| crystal | symmetry | case | method | remark | result |
|---|---|---|---|---|---|
| quartz (SiO2) | P3221, No. 154 | interstitial oxygen, charge -2, atom: O with 2 Si at 1.67 to 1.75 Å, part of the defect | PBEsol ΔSCF on r2SCAN geometries | such values missed their lab check | O 1s core-level shift relative to the perfect crystal -4.40 eV |
| gaseous CF2CCHC(CF2)OH | - | - | PBE0-D3(BJ) | - | μ 0.90 D; HOMO energy -6.88 eV; calculated HOMO–LUMO energy gap 5.09 eV; zero-point energy, E_ZPE 170.3 kJ mol⁻¹; S° at 298 K 402 J/(mol K) |
| vapor-phase conversion of Co(acac)2 and AlH3 into CoH(acac) and AlH2(acac) via exchange of ligands | - | acac: acetylacetonate | ωB97M-V//ωB97X-D3(BJ) | - | Eckart transmission coefficient for the highest-energy transition state at 100 °C 1; Eckart transmission coefficient for the highest-energy transition state at 200 °C 1; Eckart transmission coefficient for the highest-energy transition state at 300 °C 1; Eckart transmission coefficient for the highest-energy transition state at 400 °C 1 |
| the gas-phase dissociative ionization e⁻ + Al(OH)3 → Al(OH)2⁺ + OH + 2 e⁻ | - | - | PBE0-D3(BJ)//ωB97X-D3(BJ) | not checked against measurements; a structure keeps a stray imaginary mode | Eth (thermochemical, 0 K) 12.65 eV |
| HN(CH3)2 adsorbed on Si-terminated CoSi2(111) | - | - | rev-vdW-DF2 | this method missed its lab check | adsorption energy (negative values indicate binding) -1.24 eV; E_f [CH4(g)/NH3(g)/H2(g) reference] 0.65 eV |
| a-InGaZnO4 (cooling rate 270 K/ps) | - | Zn atom (bonded to 4 O; 3.31 Å from the defect) at an O vacancy (charge +2; the missing O was bonded to 1 In and 2 Zn; nearest metals Zn at 1.9 Å, Zn at 2.3 Å, In at 2.4 Å, Zn at 3.3 Å and In at 3.3 Å) | HSE06 on r2SCAN geometries | such values missed their lab check; a learned potential made the glass | ⁶⁷Zn quadrupole coupling C_Q (eQV_zz/h) 12.9 MHz |
| the reaction Al(CH3)3* + NiCl2* → Al(CH3)3Cl* + NiCl* on Al/Ni-terminated NiAl(110) | - | - | optB88-vdW//rev-vdW-DF2 | the same calculation in rev-vdW-DF2 missed its lab check; close to its periodic image, so may depend on the cell's size; a lower path, on which other bonds change too, may exist; only an estimate, as no saddle converged; further bonds break past the saddle | activation barrier with respect to the separately adsorbed reactants 0.82 eV |
| gas-phase reaction SnCl4(thf) → SnCl4 + THF | - | thf: tetrahydrofuran | ωB97M(2)//PBE0-D3(BJ) | not checked against measurements | bond dissociation enthalpy (BDE) at 298 K 53.5 kJ mol⁻¹ |
| SrNi3Ge2 | P63/mmc | r2SCAN structure | HSE06 | - | average carrier speed at the Fermi level 8.09 ×10⁵ m/s |
| HO2⁻-mediated Si–H bond oxidation of the SiGe model cluster Si(GeH3)(SiH3)(OH)–H in aqueous solution | - | 3 more waters included explicitly, 1 mol dm⁻³ etchant, oxidation proceeds stepwise | LC-ωPBE-D3(BJ)/SMD//B3LYP-D4 | this method missed its lab check; the change with temperature is unreliable | log10 of the reaction rate per bond in 1/s from the Eyring equation at 80 °C with 1 M etchant -0.4 |
| C + Te system (two neutral atoms in free space) | - | state: lowest found, energy reference: free atoms | scalar-relativistic PBE0 | not checked against measurements | two-body interaction energy at 0.15 Å separation 10228.0 eV; two-body interaction energy at 0.2 Å separation 5963.2 eV; two-body interaction energy at 0.25 Å separation 3710.7 eV; two-body interaction energy at 0.3 Å separation 2439.7 eV; two-body interaction energy at 0.35 Å separation 1691.9 eV; two-body interaction energy at 0.4 Å separation 1225.2 eV |
| the aqueous oxidation of the Ge-Si bond of Ge(GeH3)(SiH3)(OH)-SiH3 (a cluster model of SiGe) by HO2⁻ | - | 3 further explicit waters, etchant at 1 mol/L, multistep oxidation | r2SCAN-D4/SMD//B3LYP-D4 | this method missed its lab check | free energy of the product complex with respect to the isolated reactants at 25 °C -442.9 kJ mol⁻¹ |